Simulation summary

CH3CH2CH2 adsorbed on Si-terminated tetragonal MoSi2(112)
functional: r²SCAN+rVV10//rev-vdW-DF2
remark: the same calculation in rev-vdW-DF2 missed its lab check
formation energy referenced to gas-phase CH4 and H2: 0.90 eV

methylated a-SiO2 (SiOCH model) with 2.8 Si-CH3 and 1.4 OH per nm², reaction PH3 → PH2* + H* (with the H going to the surface's O, opening one of the surface's Si-O bonds), 1.45 nm² surface unit cell, gas-phase pressure of 10 Pa
functional: transition-state theory on optB88-vdW//r²SCAN+rVV10
remark: r2SCAN+rVV10 missed its lab check on sticking probabilities; a lower path may exist; one patch of a glass that a learned potential made; the slab may have a lower form; with estimated vibrations
log10(k/s⁻¹) from the adsorbed state at 250 °C: -16.2

isolated neutral Mg–Mn diatomic system, collision: head-on, energy: CM frame, electronic state: lowest found
functional: scalar-relativistic PBE0
remark: not checked against measurements
turning-point distance for a collision energy of 1 eV: 2.334 Å
turning-point distance for a collision energy of 3 eV: 1.898 Å
turning-point distance for a collision energy of 10 eV: 1.478 Å
turning-point distance for a collision energy of 30 eV: 1.170 Å
turning-point distance for a collision energy of 100 eV: 0.891 Å
turning-point distance for a collision energy of 300 eV: 0.637 Å

layered hexagonal phase of Al0.75Sc0.25N containing calcium at 4.17% and zirconium at 4.17% of the cation sites, constrained to stay flat, 0 GPa, Al32Sc12Zr2Ca2N48 quasirandom supercell, single configuration
functional: r²SCAN+rVV10
volume per cation: 22.15 Å3
unit-cell c/a ratio: 1.252

4H-silicon carbide, interstitial Fe atom, 4H polytype, charge 0, spin 1, about C3v symmetry, nucleus: Si with 4 C at 1.81 to 1.89 Å, 3.86 Å from the atom with the most spin, mean of 3 alike
functional: PBEsol on HSE06 geometries
local spin population from Voronoi analysis: 0.006 electrons

adsorbate-free Mo(110), Cl atom (bonded to 3 Mo of the surface) of reacted MoO2Cl2 (split into ClMo (on Mo), 2 × O (on Mo) and Cl (on Mo)), adsorption density 0.89 nm⁻²
functional: RPBE ΔSCF on r²SCAN+rVV10 geometries
remark: not checked against measurements; other products may be lower
Cl 2p3/2 CLS vs. Mo-bonded Cl in gas-phase MoO2Cl2 (WF of the adsorbate-free surface added): -2.62 eV

HZO [Pc], vacancy–C defect pair (V_O–C_O), polar orthorhombic phase, Hf and Zr in alternate (001) planes, charge +3, spin 1/2, on the O site with 1 Hf and 2 Zr at a mean 2.11 Å and the O site with 2 Hf and 1 Zr at a mean 2.11 Å, about C1 symmetry, nucleus: Zr with 7 O at 2.09 to 2.29 Å, 3.18 Å from the atom with the most spin
functional: HSE06
remark: the isotropic part lacks core polarization
⁹¹Zr anisotropic hyperfine coupling constant b (A∥ = a + 2b): -2.88 MHz

Ru(hfac)2(CO)2 adsorbed on Ru(0001), hfac: hexafluoroacetylacetonate
functional: rev-vdW-DF2
remark: this method missed its lab check on binding energies
harmonic ΔG_ads at 200 °C, 10 Pa: -1.75 eV
harmonic ΔG_ads at 300 °C, 10 Pa: -1.40 eV
harmonic ΔG_ads at 400 °C, 10 Pa: -1.05 eV

V_O near the a-HfO2/a-In3GaZn2O8 interface, 0.4 Å into the amorphous HfO2 from interface 1, at a site bonded to 2 Hf + 1 In + 1 Zn, Fermi level at the VBM of amorphous In3GaZn2O8, against O2 molecules
functional: r²SCAN
remark: one site in one model; not checked against measurements
E^f (q = +1): 3.24 eV
E^f (q = 0): 4.13 eV

amorphous HfO2 with 6.7 F per nm², reaction Hf(Me2amd)3* + F* → Hf vacancy + HfF(Me2amd)3(g) (Me2amd = N,N'-dimethylacetamidinate) at a top Hf atom (originally bonded to 5 F and 1 O), 1.19 nm² cell
functional: HSE06-D3(BJ)//r²SCAN+rVV10
remark: not checked against measurements; a state may be metastable; crowded by its periodic images; one patch of a glass that a learned potential made; the surface is metastable, as it has a lower form
energy cost of releasing the etch product from the surface into the gas phase: 5.13 eV

tBuOH adsorbed on bare TiN(100), undissociated, 0.86 molecules/nm²
functional: r²SCAN+rVV10
shortest O_ads–Ti_surf bond distance: 2.28 Å
largest C-O bond length change, adsorbed minus free molecule: 0.019 Å
largest O-H bond length change, adsorbed minus free molecule: 0.010 Å

aluminum nitride, Si substituting for N, charge state +2, total spin 3/2, approximate point group C3v
functional: DD-PBE0 on HSE06 geometries
remark: such values missed their lab check; not corrected for spin contamination; values under 150 MHz may be the supercell's
spin-spin contribution to the zero-field splitting D: -75 MHz
spin-spin ZFS parameter abs(ESS): 0.00 MHz

bare (10-10) surface of wurtzite ZnO, reaction HfCl3* → HfCl2* + Cl* (further dissociation; following HfCl4 → HfCl3* + Cl*; the grafted Hf is bonded to three O of the surface), surface supercell of 1.34 nm²
functional: rev-vdW-DF2//r²SCAN+rVV10
remark: not checked against measurements
reaction energy ΔE: -0.38 eV
reaction energy into the product at the optimal site identified: -1.69 eV

amorphous InGaZnO4 (cooled at 270 K/ps), Zn atom (bonded to 6 O at 1.96 to 2.44 Å), defect-free, quenched sample 7
functional: r²SCAN with semicore states
remark: such values missed their lab check; a learned potential made the glass
⁶⁷Zn C_Q: -20.1 MHz

gaseous CoH(CO)4⁺, doublet, cation of: tetracarbonylhydridocobalt
functional: ωB97X-D3(BJ)
Co Hirshfeld charge: 0.14 e
H Hirshfeld charge: 0.02 e
lowest Hirshfeld charge on any carbonyl ligand: 0.20 e
highest net charge on an individual carbonyl ligand from Hirshfeld population analysis: 0.21 e
integrated spin density on the Co atom (Hirshfeld partitioning): 0.97
integrated spin density on the H atom (Hirshfeld partitioning): -0.04

IrF2* → IrF* + F* on Ir(111)
functional: r²SCAN+rVV10//rev-vdW-DF2
remark: the same calculation in rev-vdW-DF2 missed its lab check
activation energy from the adsorbed reactant: 0.14 eV

SiF4 adsorbed on bare Ni(111), coverage 1.20 per nm², intact
functional: r²SCAN+rVV10
adsorption-induced deformation energy of the surface: 0.00 eV
deformation energy of the adsorbate: 0.00 eV
ΔE_int of the deformed adsorbate and slab: -0.32 eV
nonlocal dispersion component of E_ads: -0.22 eV
ΔE_ZPE on adsorption: 0.01 eV
highest harmonic ν̃ of the adsorbate: 1022 cm^-1

a free-standing (101) film of 8 cation layers cut from polar orthorhombic (Pca21) ZrO2, polar axis c, with 3 HF taken up on each face per 37 Å² cell
functional: one-shot HSE06 on r²SCAN+rVV10 orbitals and geometries
remark: not checked against measurements; it may have no barrier to the lower form; sensitive to the arrangement of H; only metastable
IP − IP_bare (each from the bulk valence band edge and averaged over both faces): 0.08 eV

amorphous Al2O3 film on amorphous SiO2, O atom (bonded to 3 Al at 1.75 to 2.14 Å; 3.6 Å from the defect's centre; 1.2 Å into the amorphous Al2O3 from the interface) at interstitial H (charge -1; 0.5 Å into the amorphous Al2O3 from the interface) in a stack
functional: PBEsol ΔSCF on HSE06 geometries
remark: atoms' shifts narrowly missed their lab check; one small model of the interface; includes a wider rearrangement of the stack
O 1s core-electron binding energy shift (ΔCEBE), zeroed at the interior average of the amorphous Al2O3 film without the defect: -0.65 eV
initial-state contribution to the O 1s core-level shift relative to the mean line position inside defect-free amorphous Al2O3: -0.62 eV
O 1s final-state shift, referenced to the mean peak position in the interior of the pristine amorphous Al2O3: -0.03 eV

fourth transition state in the aqueous cleavage of the Si-N bond of Si(NHSiH3)3-NH2 (a cluster model of silicon nitride) by NH2O⁻, 3 further explicit waters, etchant at 1 mol/L, associative path; at this point: Si-N breaks
functional: ωB97M-V/SMD//B3LYP-D4
Wiberg bond index of the Si–N bond to the leaving group: 0.12
IAO charge on the central Si atom: 1.69 e
IAO charge on the leaving N: -0.83 e

HfO2 (Pca2₁) doped with Te at 3.12% of the cation sublattice, cell and ions relaxed to zero stress, single Hf31TeO64 SQS cell, single-domain state, 1 along the long axis, 3 along P measured from the fluorite phase
functional: HSE06
remark: not checked against measurements
piezoelectric charge coefficient (d33): -1.3 pm/V
piezoelectric charge coefficient (d31): -4.1 pm/V
piezoelectric charge coefficient (d32): -1.3 pm/V
piezoelectric charge coefficient (d15): -3.3 pm/V
piezoelectric charge coefficient (d24): 5.4 pm/V
d33,f of a substrate-clamped film along the c axis: -2.80 pm/V

gas-phase proton-transfer reaction WF6 + HCl → WClF5 + HF
functional: ωB97M-V//ωB97X-D3(BJ)
remark: this method missed its lab check on transition metals' reaction enthalpies
enthalpy of reaction at 298 K: 44.1 kJ/mol
ΔrG(100 °C, 1 bar): 39.6 kJ/mol
ΔrG(200 °C, 1 bar): 38.4 kJ/mol
ΔrG(300 °C, 1 bar): 37.1 kJ/mol
ΔrG(400 °C, 1 bar): 35.9 kJ/mol

clean, flat bcc W(110) surface, surface cell area 114 Å²
functional: r²SCAN + Boltzmann transport
remark: this method missed its lab check
drift-momentum loss fraction 1 − p on electron scattering (specular = 0): 0.041
surface-scattering contribution to the resistivity–thickness product per surface, thick-film limit, averaged over current directions: 0.59 μΩ cm nm
dρ/d(1/t) per surface in the thick-film limit, J ∥ [001]: 0.47 μΩ cm nm
dρ/d(1/t) per surface in the thick-film limit, J ∥ [1-10]: 0.71 μΩ cm nm
1 - p, unrelaxed (0 for a specular surface): 0.048
thickness-normalised excess resistivity Δρ·d for one surface of a thick film, 100% diffuse scattering: 14.54 μΩ cm nm

β-Si3N4(0001) with 6.0 OH and 6.0 NH per nm², reaction O-H* + butanal → O-(butanal·H)*, 1.50 nm² cell, gas at 10 Pa
functional: transition-state theory on r²SCAN+rVV10
remark: this method missed its lab check on sticking probabilities; an unconfirmed saddle; the slab has a lower form; with estimated vibrations
Arrhenius parameter Ea for the rate constant from the adsorbed state at 250 °C: 0.83 eV
log10 of the frequency factor for reaction of the adsorbed molecule in s⁻¹ at 250 °C: 11.1
log10(k/s⁻¹) from the adsorbed state at 250 °C: 3.1
log10 kr (reverse reaction, kr in s⁻¹) at 250 °C: 4.6
log10 of forward reaction events per site per second at 250 °C, disregarding the reverse reaction: -2.8